Calculated properties

AM05 predicts that InGaAl3Sb5 (R3m) (remark: doubtful: the gap is so narrow that the bands may be crossed or inverted) has a calculated band gap Eg of 0.11 eV.

PBEsol+SOC predicts that AlGa2 (Fd-3m, No. 227) has a calculated band gap Eg of 0.00 eV.

DD-r2SCANH predicts that As3Cs2K2Mg4Sb (I4mm, No. 107) (+1.5% (001) biaxial strain, out-of-plane dimension fixed) has a calculated band gap Eg of 2.04 eV.

TM gives AlCMo (P4/nmm, No. 129) (lattice fixed to that of NbAlC) a calculated band gap Eg of 0.00 eV.

r²SCAN predicts that Bi2Sr2Zn (Cmc2_1, No. 36) has a calculated band gap Eg of 0.27 eV.

HSE06 predicts that Pb3S2Te (P-3m1, No. 164) has a calculated band gap Eg of 0.98 eV.

r²SCAN gives CaHfMgN4Zr (P2/m, No. 10) a calculated band gap Eg of 1.14 eV.

optB86b-vdW gives ZrSn2S2Se4 (C2/m) (at 1 GPa) a calculated band gap Eg of 0.16 eV.

LDA predicts that CdZn3Se3Te (R3m) has a calculated band gap Eg of 0.72 eV.

HSE06+D3(BJ) gives S7Sn3TeV (P3m1, No. 156) (lattice fixed to that of Sn3ZrS7Te) a calculated band gap Eg of 0.00 eV.

TM predicts that Al3Ca3Cd2Zn (P-62m, No. 189) has a calculated band gap Eg of 0.00 eV.

HSE03+SOC gives BiF4In (C2/c, No. 15) (lattice fixed to that of LuInF4) a calculated band gap Eg of 1.98 eV.

HSE06 predicts that As2Na2Th (P-3m1, No. 164) (+1.2% equibiaxial strain in (11-20)) has a calculated band gap Eg of 1.73 eV.

HSE06 predicts that CuGeSiTa (P4/nmm, No. 129) (lattice fixed to that of HfCuGeSi) has a calculated band gap Eg of 0.00 eV.

DD-PBE0 predicts that Al2As4Sr3 (C2/c, No. 15) has a calculated band gap Eg of 1.82 eV.

PBEsol gives K2NaInI4 (P2/m) (-0.75% uniaxial strain along [010]) a calculated band gap Eg of 2.61 eV.

HSEsol predicts that Al6As7Ga (I-4m2, No. 119) has a calculated band gap Eg of 1.98 eV.

rev-vdW-DF2 predicts that bismuth sulfoiodide (C2/m, No. 12) has a calculated band gap Eg of 1.38 eV. In the lab, BiSI (Pnma) shows an optical gap of 1.56 eV (light polarised E parallel to c).

r2SCAN+SOC gives BPd (I4_1/amd, No. 141) a calculated band gap Eg of 0.00 eV.

HSE06 predicts that AcLuO3 (Cm, No. 8) (remark: doubtful: the cell's symmetry or starting geometry may have kept it from a lower structure) has a calculated band gap Eg of 5.18 eV.

WC predicts that La2Pd2O5 (P42/m) has a calculated band gap Eg of 1.14 eV.

PBE0 gives CuAu-ordered GaAlN2 (P-4m2) (at 5 GPa) a calculated band gap Eg of 5.10 eV.

LDA gives MgSr5 (P4/mmm, No. 123) a calculated band gap Eg of 0.00 eV.

PBEsol gives Ga3In2N7Sc2 (R3m, No. 160) (lattice fixed to that of Sc2In2Al3N7) a calculated band gap Eg of 0.77 eV.